single Co adatom on monolayer h-BN under 1.5% of biaxial tension / rev-vdW-DF2 (remark: the same calculation in r2SCAN+rVV10 missed its lab check on barriers; a closer site of lower spin may have been missed) / lowest hopping diffusion barrier: 0.126 eV